Calculated properties

At the optB88-vdW//rev-vdW-DF2 level, the dissociation of adsorbed CH3CH2I to adsorbed CH2CH2I and H on Rh(111) with 1.9 preadsorbed acetylacetonate ligands per nm² (1.57 nm² cell, acac: acetylacetonate) (remark: not checked against measurements; an adsorbed state may be short-lived) shows a reaction energy (each species adsorbed separately) of 0.45 eV.